Task: estimate the DFT-HSE06 result for Hf-site Ti (Ti$_{Hf}$) in monoclinic HfO$_2$ (total spin moment of 0 μB in the 0 charge state and 1 μB in the -1 charge state) (remark: the host also self-traps holes; such values missed their lab check).
Answer: emission width at 0 K (hole capture at charge -1) 0.56 eV

Q: What does DFT-HSE06 give for interstitial O in 4H-SiC (P63mc) (net spin 1 μB at charge -1 and 0 μB at charge -2, in a metastable form at charge -1) (remark: one charge is never the lowest (negative U); such values missed their lab check)?
A: The emission width at 0 K (electron capture at charge -1) is 0.65 eV.

Q: What does DFT-HSE06 give for Mn on Si's site in β-Si3N4 (P63/m) (net spin 2 μB at charge +1 and 3 μB at charge 0) (remark: such values missed their lab check)?
A: The emission width at 0 K (electron capture at charge +1) is 0.63 eV.

Task: estimate the DD-r2SCAN result for O-site N (N$_{O}$) in quartz (SiO$_2$) (P3$_2$21, trigonal) (total spin moment of 1 μB in the 0 charge state and 0 μB in the -1 charge state) (remark: such values missed their lab check).
Answer: emission width at 0 K (electron capture at charge 0) 0.75 eV and emission width at 0 K (hole capture at charge -1) 0.75 eV

Q: What does DFT-HSE06 give for a H interstitial defect next to substitutional Sn (H$_{i}$–Sn$_{Si}$) in diamond cubic Si (total magnetic moment 0 μB for q = +1 and 1 μB for q = 0, metastable configuration at q = +1) (remark: one charge is never the lowest (negative U); such values missed their lab check)?
A: The emission width at 0 K (electron capture at charge +1) is 0.11 eV.

Task: estimate the DFT-HSE06 result for Pd on Ga's site in wurtzite GaN (P63mc) (net spin 3 μB at charge 0 and 2 μB at charge -1) (remark: such values missed their lab check).
Answer: emission width at 0 K (electron capture at charge 0) 0.39 eV and emission width at 0 K (hole capture at charge -1) 0.38 eV

Q: What does HISS give for Al-site Fe (Fe$_{Al}$) in alpha-Al$_2$O$_3$ (R$\bar{3}$c, rhombohedral) (total spin moment of 5 μB in the 0 charge state and 4 μB in the -1 charge state) (remark: such values missed their lab check)?
A: The emission width at 0 K (electron capture at charge 0) is 0.76 eV and the emission width at 0 K (hole capture at charge -1) is 0.75 eV.